* GaInPSb (Pmc2<sub>1</sub>): GGA-PBEsol calculated energy band gap 0.26 eV
* Cs<sub>2</sub>I<sub>6</sub>Sn (Fm-3m), neutral V<sub>Cs</sub> defect, cell size N<sub>atoms</sub> = 36: vdW-DF-cx (remark: doubtful) net spin magnetic moment per cell 0.000 μB, maximum local spin moment 0.000 μB
* C<sub>4</sub>Si<sub>3</sub>Sn (P-43m): HSE06@PBE calculated energy band gap 2.52 eV
* GeO<sub>4</sub>Zr (Cmmm), (0 1 0) surface, 13.4 Å slab: r²SCAN electron affinity 5.83 eV
* ZrSnS4 (P2/m), sheet, 3 layers: B3LYP E<sub>vac</sub> − E<sub>VBM</sub> 7.37 eV
* SSe<sub>3</sub>Sn<sub>2</sub> (Pm), free-standing 2D crystal, layer number N = 1: r²SCAN+rVV10 (remark: doubtful) electron affinity 5.38 eV
* FeKSe<sub>2</sub> (C2), neutral V<sub>Se</sub> defect, cell size N<sub>atoms</sub> = 32: GGA-PBE net spin magnetic moment per cell 0.000 μB, maximum local spin moment 3.078 μB
* I<sub>4</sub>MgPb (P-3m1), neutral V<sub>Mg</sub> defect, cell size N<sub>atoms</sub> = 24: PBE+D3(BJ) mean outward displacement of first-shell atoms from the defect site 0.051 Å, largest atomic shift in the host crystal 0.093 Å
* Hf<sub>2</sub>IMgN<sub>3</sub> (P4/mmm), (1 1 0) surface, 9.0 Å slab: GGA-PBE E<sub>vac</sub> − E<sub>VBM</sub> 4.69 eV
* BaPb (Cmcm): GGA-PBE average DOS within approximately ±0.2 eV of the Fermi level 0.422 states/eV per atom
* CrMn<sub>2</sub>O<sub>6</sub> (Cmce), free-standing 2D crystal, 2 ML: PBE+D3(BJ) magnetization M 0.89 μB per atom
* Sn3GeO8 (Immm), Ga substituting for Sn (site 1 of 2), 1 in 6: MACE-MPA-0 (machine-learned potential) ΔE<sub>sub</sub> 0.78 eV
* HfO<sub>4</sub>Ti (Pmn2<sub>1</sub>): HSEsol calculated energy band gap 4.97 eV [lab value: HfO4Ti (orthorhombic, Pbcn): optical gap = 3.42 eV (nanostructure, nanocrystalline sputtered film, allowed indirect transition, optical transmission)]
* Ga6TeS5, sheet: HSE06@PBE (remark: doubtful) E<sub>vac</sub> − E<sub>VBM</sub> 6.68 eV
* CHfN<sub>2</sub>Ti<sub>2</sub> (Immm), Bi<sub>Ti</sub> defect, -0.8% biaxial strain in the (100) plane (indexed on the ordered cell), 10% Bi doping: GGA-PBE average DOS within approximately ±0.4 eV of the Fermi level 0.300 states/eV per atom
* Cd<sub>2</sub>MgTe<sub>4</sub>Zn (Amm2): r²SCAN lattice constant a 4.536 Å, b 9.130 Å, unit cell dimension c 12.80 Å
* β-Ga2O3 (C2/m), neutral O interstitial, 30-atom cell: AM05 calculated largest gap near E<sub>F</sub> 2.018 eV, calculated E<sub>LUMO</sub> − E<sub>HOMO</sub> 2.018 eV [lab value: undoped Ga2O3 (C2/m): band gap = 4.9 eV (direct)]
* KLi<sub>2</sub>PS<sub>4</sub> (I-42m), (1 0 0) surface, 13.0 Å slab: GGA-PBE surface formation energy 0.24 J m-2
* GaBP2 (R3m), neutral B vacancy, under +1.6% of biaxial strain in the (0001) plane ({111} on the underlying cubic axes), 28-atom cell: GGA-PBE (remark: doubtful: the moment doesn't fit the electron count, so bands are partly filled on this k-mesh) net spin magnetic moment per cell 0.701 μB, maximum local spin moment 0.057 μB
* Se<sub>2</sub>Sn<sub>3</sub>Te (Immm): GGA-PBE volume 29.3 Å³/atom
* Al (Fm-3m), (110) surface, 5.7 Å film: GGA-PBEsol surface formation energy 1.04 J m-2 [lab value: Al (Fm-3m): mean surface energy = 0.98 J/m²]
* Mg2SSe (P3m1), (11-20) surface, 6.2 Å film: PET-OMAD-S (machine-learned potential) surface formation energy 0.52 J m-2
* PtSe<sub>6</sub>SnTi (Cm), free-standing 2D crystal, 3 ML: PBE+D3(BJ) cleavage energy E<sub>cl</sub> 0.53 J m-2
* B2 RuTi (Pm-3m), (110) surface, 6.5 Å film: GGA-PBEsol surface formation energy 2.85 J m-2